Crystal, Space group, System, Functional, Remark, Result
Sn4Ga3AlO14, P1, keeping the AlGa3Ge4O14 lattice, DFT (PBEsol), -, average nearest-neighbour interatomic distance 1.872 Å; average of the 4 shortest interatomic distances from the Sn site 1.988 Å
GaNaCl3Br, Cm, "Cm ordering, 44% unlike pairs", DFT (PBEsol), -, electron band mass 0.63 m₀
RhBaO6I, P312, 5 GPa, DFT (PBEsol), doubtful: two programs disagree under PBEsol, hole conductivity effective mass (directional harmonic mean) 2.289 m₀
CdZn6Se7, R3m, "+1.5% biaxial strain in the (0001) plane, other dimensions held", PET-OMat-S (machine-learned potential), -, total energy per atom referenced to zero strain 4.212 meV atom⁻¹; direction-averaged in-plane stress σ_ip (positive for tension) 1.771 GPa
Sn6Mn, Cmcm, -, r2SCAN meta-GGA, -, magnetization M 0.49 μB/atom
C6H2F4O2, P2_1/c, 3 GPa, r2SCAN+D3(BJ), -, average volume per atom 9.0 Å3/atom
GaCd5Mn2, Pbam, keeping the Mn2Zn5Ga lattice, MS0, -, D(E) averaged from about 0.4 eV below to about 0.4 eV above E_F 0.392 states/eV per atom; spin polarisation near the Fermi level -34.79 %; maximum spin magnetic moment on a single atom 3.146 μB
Mg2Cd2Se3Te, P3m1, -, DFT (PBEsol), -, average volume per atom 28.6 Å3/atom
C16H6S6, C2/c, -, DFT-LDA, -, electron band mass 2.84 m₀
Lu2SbO2, I4/mmm, -, MS-B86bl, -, average volume per atom 18.7 Å3/atom
Pt3NiO8, P-3m1, -, TASK, -, hole conductivity effective mass (directional harmonic mean) 2.337 m₀
Au6Co, R-3m, -, r2SCAN-L, -, D(E) averaged from about 0.2 eV below to about 0.2 eV above E_F 0.467 states/eV per atom; spin polarisation near the Fermi level -42.00 %; maximum spin magnetic moment on a single atom 1.903 μB
CrYB4, Cmmm, -, OFR2, -, D(E) averaged from about 0.4 eV below to about 0.4 eV above E_F 0.212 states/eV per atom
In2Ga2SnO8, C2/m, -, vdW-DF2, doubtful: it includes the strain energy of another functional's geometry, formation energy -1.68 eV/atom
Ni3CuO, Pm-3m, -, WC, -, bulk modulus K 212 GPa
Zn2Rh4HfMg, P4/mmm, -, PBEsol+DMFT, -, largest screened d-shell local moment in the paramagnetic phase 0.042 μB; largest instantaneous d-electron local moment 1.096 μB; m*/m_band 1.095